compound; space group; case; theory; remark; result
Fe5Tl; P4/mmm; -; PET-OMat-S (machine-learned potential); -; "Voigt–Reuss–Hill shear modulus 39.02 GPa; Hill Young's modulus EH 104.1 GPa; elastic stiffness constant C11 159.4 GPa; elastic stiffness constant C12 97.14 GPa; elastic stiffness constant C13 92.82 GPa; elastic stiffness constant C33 100.8 GPa"
Au5Cu3; P4/mmm; -; DFT (r2SCAN); -; formation energy -0.05 eV atom⁻¹
Zr6C; P-31m; -; HISS; -; theoretical energy gap 0.00 eV
Hf5Mn4Cu; P4/mmm; -; WC; -; net spin moment 0.17 μB/atom
Bi2PS; #166; -; RPA@r²SCAN; -; formation energy -0.05 eV atom⁻¹
Pb2SnI6; #166; -; DFT (LDA); -; me* 0.34 m0
chalcopyrite zinc tin phosphide; #122; biaxial ε∥ = +2%, (001) plane; B3LYP; -; "threshold energy for strong absorption (10 per micrometer) 2.698 eV; optical reflectivity at a wavelength of 589 nm 31.28 %; RI at 589 nm 3.529; k (589 nm) 0.173; RI at 193 nm 1.881; k (193 nm) 2.826"
TaGaO2; #166; -; hybrid DFT (HSE06); -; theoretical energy gap 0.00 eV
Pb3CdSe4; #123; biaxial ε∥ = -1%, (100) plane; MACE-MPA-0 (machine-learned potential); -; "strain energy per atom 1.444 meV/atom; average in-plane stress (tensile positive) -0.814 GPa"
LaTaO4; Cmc21; -1.5% uniaxial strain along [100]; DFT (r2SCAN); doubtful; me* 1.24 m0
Zr2Pt2Te3Se5; #6; uniaxial strain ∥ [010]: +1.6%; BEEF-vdW; -; mean atomic volume 28.2 Å³/atom
ZrRuCoGa; #216; -; PET-OMat-S (machine-learned potential); -; frequency of the lowest Γ-point optical mode (negative values denote imaginary frequencies) 181.2 1/cm
Mn2Fe3Pd3; #166; -; DFT-PBEsol; not the ground state; mean atomic volume 13.3 Å³/atom
double perovskite strontium nickel tungstate; #87; uniaxial strain ∥ [001]: -2%; vdW-DF-cx; -; net spin moment 0.20 μB/atom
Pb2ZnS3; #38; -; DFT (r2SCAN); -; "calculated density 6.522 g/cm^3; mean nearest-neighbour distance 2.558 angstrom; cell parameter a 12.01 angstrom; unit-cell parameter b 3.841 angstrom; lattice constant c 12.71 angstrom; average distance from the Zn site to its first coordination shell 2.289 angstrom"
Ta2Nb3Ti2; #166; -; hybrid DFT (HSE06); -; mean atomic volume 17.7 Å³/atom
V3O; I-42m; -; DFT-PBEsol; -; mean atomic volume 10.9 Å³/atom
Rb2NbCl6; Fm-3m; on the lattice of Rb2NbBr6; AM05; -; "N(E) within ~0.2 eV of EF 1.406 states/eV per atom; Voigt–Reuss–Hill shear modulus 2.73 GPa; Hill Young's modulus EH 6.62 GPa; elastic stiffness constant C11 7.52 GPa; elastic stiffness constant C12 1.98 GPa; elastic stiffness constant C44 2.71 GPa"
Fe6CoSi7; #123; -; DFT (r2SCAN); -; net spin moment 0.08 μB/atom
NbRu4Al3; Cmmm; -; DFT (r2SCAN); doubtful; N(E) within ~0.4 eV of EF 0.499 states/eV per atom
C10H4O2Se4; #2; -; r²SCAN+D3(BJ); doubtful: the cell isn't fully relaxed; formation energy -0.08 eV atom⁻¹
Ba3HfZr2As6; #12; -; r²SCAN+SOC; -; formation energy -1.32 eV atom⁻¹
Cs2KSnOF5; #107; uniaxial strain ∥ [110]: -1.6%; CHGNet 0.3.0+D3(BJ) (machine-learned potential); -; mean atomic volume 19.9 Å³/atom
RhCoInAl; #216; -; vdW-DF3-opt1; -; "N(E) within ~0.2 eV of EF 0.643 states/eV per atom; mean carrier speed at the Fermi energy 3.273 10⁵ m/s; Voigt–Reuss–Hill shear modulus 46.67 GPa; Hill Young's modulus EH 128.7 GPa; elastic stiffness constant C11 210.2 GPa; elastic stiffness constant C12 160.8 GPa"
YIrH6; #166; -; RPA@r²SCAN; -; formation energy -0.43 eV atom⁻¹
BrI; #216; -; DFT (LDA); -; "N(E) within ~0.2 eV of EF 2.561 states/eV per atom; mean carrier speed at the Fermi energy 2.133 10⁵ m/s"
Zr6In2N; #123; uniaxial strain ∥ [110]: -0.5%; DFT (r2SCAN); -; mean atomic volume 20.1 Å³/atom
InB3N4; #38; -; DFT (r2SCAN); doubtful: two programs disagree under PBEsol; me* 0.39 m0
ZnSn3O4; #107; -; DD-RSH-CAM; -; theoretical direct gap Eg,dir 2.787 eV
WAs; Pnma; -; OFR2; -; N(E) within ~0.2 eV of EF 0.453 states/eV per atom
La4RhLi3; #25; -; DFT (r2SCAN); without LO-TO splitting; highest phonon wavenumber at q = 0 (without LO–TO splitting) 332 1/cm
Rb3ClBr2; P-3m1; -; SCAN+rVV10; -; theoretical energy gap 4.93 eV